Calculated properties

orthorhombic RbTb$_{2}$Ag$_{3}$Te$_{5}$ in Cmcm by r2SCAN+rVV10 -> modulus of elasticity in shear 20 GPa, E-modulus 50 GPa
hexagonal Y$_{6}$FeSb$_{2}$ in P$\bar{6}$2m by r²SCAN -> modulus of elasticity in shear 32 GPa, E-modulus 81 GPa
monoclinic LiBeN in P2$_{1}$/c by r2SCAN+rVV10 -> modulus of elasticity in shear 72 GPa, E-modulus 174 GPa
rhombohedral Ba$_{2}$Pt in R$\bar{3}$m by r2SCAN+rVV10 -> modulus of elasticity in shear 7 GPa, E-modulus 17 GPa
triclinic SrV$_{4}$O$_{10}$ in P$\bar{1}$ by r2SCAN+U -> modulus of elasticity in shear 46 GPa, E-modulus 119 GPa
rhombohedral Hf$_{2}$Zr$_{2}$N$_{3}$ in R$\bar{3}$m by r²SCAN -> modulus of elasticity in shear 141 GPa, E-modulus 351 GPa
rhombohedral Pb$_{3}$As$_{2}$Te$_{2}$S$_{4}$ in R$\bar{3}$m by r2SCAN+rVV10 -> modulus of elasticity in shear 25 GPa, E-modulus 64 GPa
trigonal Ti$_{6}$ON in P$\bar{3}$1c by r²SCAN -> modulus of elasticity in shear 102 GPa, E-modulus 255 GPa
monoclinic Ba$_{3}$HoCr$_{4}$(PO$_{4}$)$_{8}$ in C2 by r2SCAN+U -> modulus of elasticity in shear 40 GPa, E-modulus 101 GPa
triclinic Zr$_{15}$ReO$_{32}$ in P1 by r²SCAN -> modulus of elasticity in shear 91 GPa, E-modulus 239 GPa
KPtAs in P213 by r²SCAN -> modulus of elasticity in shear 20 GPa, E-modulus 53 GPa
orthorhombic Mg$_{2}$MoO$_{4}$ in Pbca by r2SCAN+U -> modulus of elasticity in shear 69 GPa, E-modulus 181 GPa
Y(SH)2Cl in P21/m by r2SCAN+rVV10 -> modulus of elasticity in shear 13 GPa, E-modulus 33 GPa
trigonal Pt$_{2}$Ga$_{3}$ in P$\bar{3}$m1 by r²SCAN -> modulus of elasticity in shear 46 GPa, E-modulus 124 GPa
orthorhombic AgNb$_{2}$Se$_{4}$ in Pnma by r²SCAN -> modulus of elasticity in shear 26 GPa, E-modulus 67 GPa
orthorhombic Tm$_{2}$Cu$_{2}$Pb in Cmmm by r²SCAN -> modulus of elasticity in shear 34 GPa, E-modulus 89 GPa
orthorhombic Cu$_{2}$CoO$_{3}$ in Pmmn by r²SCAN -> modulus of elasticity in shear 48 GPa, E-modulus 126 GPa
cubic Ta$_{2}$TcOs in Fm$\bar{3}$m by r²SCAN -> modulus of elasticity in shear 138 GPa, E-modulus 358 GPa
tetragonal TaMnPt$_{2}$ in P4/mmm by r²SCAN -> modulus of elasticity in shear 111 GPa, E-modulus 283 GPa
orthorhombic Ti$_{3}$N$_{2}$ in Immm by r²SCAN -> modulus of elasticity in shear 132 GPa, E-modulus 330 GPa
rhombohedral ZrNb$_{7}$ in R$\bar{3}$m by r²SCAN -> modulus of elasticity in shear 19 GPa, E-modulus 55 GPa
hexagonal ZrIrIn in P$\bar{6}$2m by r2SCAN+rVV10 -> modulus of elasticity in shear 64 GPa, E-modulus 169 GPa
tetragonal YHfSn in I4/mmm by r²SCAN -> modulus of elasticity in shear 45 GPa, E-modulus 114 GPa
tetragonal Zr$_{16}$SnSi$_{7}$ in I422 by r²SCAN -> modulus of elasticity in shear 92 GPa, E-modulus 222 GPa